| Compound | Symmetry | Method | Remark | Result |
|---|---|---|---|---|
| CsTmZnTe3 | Cmcm, no. 63 | r2SCAN+rVV10 with HSE06 band edges | - | p-type pinning level above the valence band edge -0.56 eV; n-type doping limit (E_CBM − EF) 0.41 eV |
| ordered Cd0.5Zn0.5Te | P-4m2, no. 115 | r2SCAN+rVV10 with HSE06 band edges | - | p-type pinning level above the valence band edge -0.45 eV; n-type doping limit (E_CBM − EF) 0.07 eV |
| tetragonal SrZrO3 | I4/mcm | r2SCAN with HSE06 band edges | The perfect crystal gains by a distortion that a defect or a carrier set off in another calculation, so it is probably unstable at 0 K, and these numbers are for the undistorted form | p-type pinning level above the valence band edge 1.07 eV |
| ordered Hg0.5Zn0.5S | Cm, no. 8 | r2SCAN with HSE06 band edges | - | p-type pinning level above the valence band edge -0.01 eV; n-type doping limit (E_CBM − EF) -0.22 eV |